| Formula | Symmetry | Case | Method | Density of states within about 0.2 eV of the Fermi energy [states/eV per atom] |
|---|---|---|---|---|
| V4Mo | R-3m | at 12 GPa | BEEF-vdW | 1.359 |